When the transition state of the gas-phase ligand exchange NiH(tmeda)Cl + AlH3 → NiH2(tmeda) + AlH2Cl (singlet path, step 2 of 2; tmeda: tetramethylethylenediamine) is calculated with ωB97X-D3(BJ), the Al–Cl separation for the bond created by the reaction is 2.22 Å and the Al-Cl Mayer bond order (bond formed by the reaction) is 0.76.